Simulation summary

Calculations on Al2 N3 Ti4(01-15) in #164 with r2SCAN meta-GGA yield an E_surf of 1.49 J m-2.